## β-quartz-type BeF2
TPSS results
remark: doubtful: it includes the strain energy of another functional's geometry
energy relative to the P3121 structure: -8.60 meV/atom